Calculated properties

orthorhombic Y3PtO (Cmcm, #63)
functional: r2SCAN
shear modulus: 39 GPa
Young's modulus: 104 GPa

rhombohedral Y3GaO6 (R-3, #148)
functional: r2SCAN
shear modulus: 64 GPa
Young's modulus: 169 GPa

orthorhombic CuBSeS (I2_12_12_1, #24)
functional: r2SCAN
shear modulus: 60 GPa
Young's modulus: 151 GPa

NaCl-type gallium(II) telluride
functional: r2SCAN+rVV10
shear modulus: 25 GPa
Young's modulus: 66 GPa

ZnSc2Se4 (Fd-3m)
functional: r2SCAN+rVV10
shear modulus: 30 GPa
Young's modulus: 78 GPa

trigonal Sc9Ga3O2 (P-3m1, #164)
functional: r2SCAN
shear modulus: 59 GPa
Young's modulus: 146 GPa

stannite copper cadmium germanium selenide (I-42m, #121)
functional: r2SCAN+rVV10
shear modulus: 24 GPa
Young's modulus: 65 GPa

PdCu7 (Fm-3m)
functional: r2SCAN
shear modulus: 61 GPa
Young's modulus: 163 GPa

cubic CsCu3S3 (Pm-3n, #223)
functional: r2SCAN
shear modulus: 27 GPa
Young's modulus: 71 GPa

tetragonal CaNb4O6 (P4/mmm, #123)
functional: r2SCAN
shear modulus: 98 GPa
Young's modulus: 254 GPa

orthorhombic Na2Ga2GeS6 (Fdd2, #43)
functional: r2SCAN
shear modulus: 10 GPa
Young's modulus: 27 GPa

GdMnO3 (Pnma)
functional: r2SCAN+U
shear modulus: 75 GPa
Young's modulus: 196 GPa

hexagonal Hf2GaN (P6_3/mmc, #194)
functional: r2SCAN+rVV10
shear modulus: 115 GPa
Young's modulus: 282 GPa

orthorhombic Cu2GeTe2Se (Imm2, #44)
functional: r2SCAN+rVV10
shear modulus: 25 GPa
Young's modulus: 67 GPa

trigonal BaMnTeO6 (P312, #149)
functional: r2SCAN
shear modulus: 47 GPa
Young's modulus: 122 GPa

orthorhombic Zn2InPN4 (Pmn2_1, #31)
functional: r2SCAN+rVV10
shear modulus: 88 GPa
Young's modulus: 228 GPa